According to PBEsol, Sn2ZrTiO6 (I4mm) (remark: doubtful) has a mean nearest-neighbour distance of Zr of 1.897 Å.